DFT results

Within r²SCAN, tetragonal BeNi<sub>4</sub>Si (P4/mmm, tetragonal) is found to have a rigidity modulus of 116 GPa and an E-modulus of 298 GPa. tetragonal Co<sub>2</sub>CsP<sub>2</sub> (I4/mmm, tetragonal) was studied in r²SCAN, where its volume per atom equals 19.8 Å^3/atom. Within Boltzmann equation in r²SCAN+rVV10, with Po's mass set to 79, zinc-blende BePo (F-43m, cubic) (temperature: 300, mass of: Po, mass: 79.0) is found to have an off-diagonal share of the phonon thermal conductivity at 300 K from r2SCAN Boltzmann transport with one atomic species assigned a different mass of 0.13 %, a four-phonon contribution to the total scattering rate of heat-carrying phonons at 300 K with one element's mass modified (BTE, r2SCAN) of 38.8 %, a phonon mean free path at 50% cumulative lattice thermal conductivity at 300 K (BTE, r2SCAN, one element's mass changed) of 335.0 nm, a κ<sub>L</sub> along a at 300 K (BTE, r2SCAN, one element's mass modified) of 149.96 W/(m K), a κ<sub>L</sub> along b at 300 K (r2SCAN, phonon BTE, modified mass for one element) of 149.96 W/(m K) and a r²SCAN Boltzmann transport lattice thermal conductivity κ<sub>lat</sub> along c at 300 K with an artificial mass for one element of 149.96 W/(m K). Na2ThAs2 (P-3m1) was studied in HSE, where its hole Fermi surface complexity factor (HSE06) equals 2.7, its smallest eigenvalue of the HSE06 hole effective mass tensor equals 0.40 m₀, its maximum effective mass of holes over all directions with the HSE06 hybrid functional equals 4.42 m₀, its smallest HSE06 direct gap between the top two valence bands near the band edge equals 0.21 eV, its assured hole Fermi surface complexity factor (HSE06) equals 2.5 and its assured HSE06 hole DOS effective mass equals 1.01 m₀. Within DD-r²SCANH with spin-orbit coupling, CaGa$_2$AlON$_3$ (P6$_3$mc) is found to have a difference between the lowest direct and fundamental band gaps (E<sub>dir</sub> − E<sub>g</sub>) in DD-r2SCANH of 0.00 eV. Within r²SCAN, orthorhombic Be<sub>6</sub>SiO<sub>8</sub> (Cmc2<sub>1</sub>, orthorhombic) is found to have an incompressibility of 185 GPa. triclinic ScYTe<sub>3</sub>Se (P-1, triclinic) (temperature: 600, bands: hse06, carriers: electrons, doping: 19) was studied in strained cells' stresses (r²SCAN), where its P-wave modulus M as provided to AMSET equals 68 GPa. Within r²SCAN, BaBi2O6 (P-31m) is found to have a volume per atom of 17.5 Å^3/atom. Ba2Mg3SnSb3 (P-3m1) was studied in r²SCAN, where its theoretical density equals 4.64 g/cm³, its energy above the convex hull of competing phases equals 0 meV per atom, its E<sub>coh</sub> equals 3.15 eV atom⁻¹ and its N(E<sub>F</sub>) equals 0.01 per eV per atom. Within r²SCAN's bands fitted to HSE06's (with spin-orbit coupling), monoclinic Zn<sub>2</sub>HgSb<sub>3</sub> (P2<sub>1</sub>/c, monoclinic) is found to have a bandgap of the input band structure (HSE06 with SOC) of 0.55 eV. Within r²SCAN, tetragonal Be<sub>2</sub>Cu (I4/mmm, tetragonal) is found to have a rigidity modulus of 95 GPa and an E-modulus of 235 GPa. Within r²SCAN, monoclinic Ca<sub>5</sub>P<sub>8</sub> (C2/m, monoclinic) is found to have a rigidity modulus of 42 GPa and an E-modulus of 100 GPa. Within HSE, 2H-MoSe<sub>2</sub> is found to have a theoretical bandgap of 1.38 eV. Experiment gives MoSe2 (P63/mmc) a band gap of 1.1 eV (2H, indirect). The (0001) surface of As2Te2Se (R-3m) was studied in r²SCAN+rVV10, where its ionization potential equals 4.98 eV. Within r²SCAN, tetragonal Fe<sub>8</sub>K<sub>5</sub>S<sub>10</sub> (I4/m, tetragonal) (remark: the magnetic order is undecided) is found to have a magnetic moment of 0.04 μB per atom. orthorhombic ordered W<sub>0.5</sub>Mo<sub>0.5</sub>TeS (Pmma, orthorhombic) was studied in r²SCAN+rVV10, where its ΔH<sub>f</sub> equals -0.56 eV atom⁻¹. rhombohedral CuLaO<sub>2</sub> (R-3m, rhombohedral) (temperature: 300, grain: 50) was studied in Boltzmann equation in PET-MAD, on a structure that the potential relaxed and DFT didn't, where its direction-averaged κ<sub>L</sub> for 50 nm grains at 300 K from the phonon BTE with an MLIP equals 5.06 W/(m K). orthorhombic BeMgF<sub>4</sub> (Cmcm, orthorhombic) was studied in r²SCAN, of the electrons alone, at long wavelengths, where its n<sub>max</sub> − n<sub>min</sub> equals 0.005 and its index of refraction (n) equals 1.385. GeAsTe (Pnna) was studied in HSE06+D3, where its ΔH<sub>f</sub> equals -0.01 eV atom⁻¹. tetragonal MoTiSi<sub>4</sub> (P4/mmm, tetragonal) was studied in GGA-PBEsol, where its theoretical density equals 5.23 g/cm³, its energy above the convex hull of competing phases equals 85 meV per atom and its N(E<sub>F</sub>) equals 0.34 per eV per atom. Within r²SCAN, a tetragonal NiLi<sub>2</sub>Si(001) slab (P4<sub>2</sub>/mmc, tetragonal) (spin-unpolarized) is found to have a surface formation energy of 1.00 J/m2. trigonal Pr<sub>3</sub>Ge<sub>2</sub>Br (P-3m1, trigonal) was studied in r²SCAN+rVV10 (remark: 4f moments left out), where its magnetic moment equals 0.00 μB per atom. Within r²SCAN with the coupling to phonons, hexagonal MoN (P-6m2, hexagonal) is found to have a γ (r2SCAN) of 2.85 mJ/(mol K²). Within HSE, trigonal Re<sub>2</sub>ZnO<sub>8</sub> (P-3m1, trigonal) is found to have a hole Fermi surface complexity factor (HSE06) of 4.3, a smallest eigenvalue of the HSE06 hole effective mass tensor of 3.66 m₀, a maximum effective mass of holes over all directions with the HSE06 hybrid functional of 3.92 m₀, a smallest HSE06 direct gap between the top two valence bands near the band edge of 0.00 eV, an assured hole Fermi surface complexity factor (HSE06) of 3.4 and an assured HSE06 hole DOS effective mass of 6.25 m₀. rhombohedral Sn<sub>3</sub>Co<sub>4</sub>LaSb<sub>9</sub> (R3, rhombohedral) (temperature: 300) was studied in derived from AMSET without the carriers' screening of phonons (r²SCAN's bands fitted to HSE06's, with spin-orbit coupling), and from the phonons' Boltzmann equation (r²SCAN+rVV10), where its zT_max (n-type, 300 K, calculated κ<sub>lat</sub>) equals 0.37. Within r²SCAN, the (210) surface of Sc3SnB (Pm-3m) is found to have a surface formation energy of 1.78 J/m2. MnTiO4 (Pmc21) was studied in r²SCAN+U (remark: without LO-TO splitting), where its ω<sub>max</sub>(Γ) equals 812 cm⁻¹. Within r²SCAN, hexagonal Ti<sub>3</sub>P<sub>2</sub>Se (P6<sub>3</sub>/mmc, hexagonal) is found to have a volume per atom of 16.2 Å^3/atom. orthorhombic Cu<sub>4</sub>SrRaO<sub>8</sub> (Cmmm, orthorhombic) was studied in HSE, where its volume per atom equals 15.3 Å^3/atom. NiTiO3 (R3c) was studied in r²SCAN, with HSE06's ε∞, where its wavenumber of the highest vibrational mode at the Brillouin zone center with TO–LO splitting equals 809 cm⁻¹ and its static birefringence Δn(0) equals 1.05. Mg17Cd22Sb5N6 (P4/mmm) was studied in r²SCAN, where its volume per atom equals 18.5 Å^3/atom. Within r²SCAN, cubic Al<sub>3</sub>Ru (Pm-3m, cubic) is found to have a volume per atom of 14.1 Å^3/atom.